DFT-PBEsol gives HO2Sm (P21/m, #11) a Sm-site bond length averaged over the 7 nearest neighbours of 2.378 Å.